Calculated properties

| Compound | Space group | Case | experiment | Method | Remark | Result |
|---|---|---|---|---|---|---|
| Mo2Se3Te | P3m1 | -0.75% uniaxial strain along [0001] | - | PBE+D3(BJ) | - | volume 20.6 A^3/atom |
| hexagonal ZrTiMoC | P6̄m2 | - | - | GGA-PBE | doubtful: it includes the strain energy of another functional's geometry | formation energy -0.25 eV atom⁻¹ |
| orthorhombic Li₅Cl₄Br | Immm | (010)-plane biaxial strain: +1.2% | - | HSE06@PBE | - | calculated band-gap energy 6.79 eV |
| LaY3O6 | R32 | R3 order with 38% unlike pairs | - | MACE-MPA-0 (machine-learned potential) | - | total energy minus that of the R3 configuration in which 50% of pairs are unlike 4.106 meV/atom |
| rhombohedral In₄P₃As | R3m | (0001)-plane biaxial strain: +2% | - | PET-OMAD-S (machine-learned potential) | - | volume 26.8 A^3/atom |
| BiI₃ (bismuth iodide) | - | two-dimensional (2D) nanosheet | - | HSE06+D3(BJ) | - | ionization energy 7.22 eV |
| monoclinic TaNb₃As₂P₂ | Cm | (001)-plane biaxial strain: +2% | - | revPBE | - | calculated band-gap energy 0.00 eV |
| rock-salt hafnium mononitride | Fm3̄m | - | bulk modulus 306 GPa (rock salt, from single-crystal elastic constants) | GGA-PBEsol | - | bulk modulus B 293 GPa |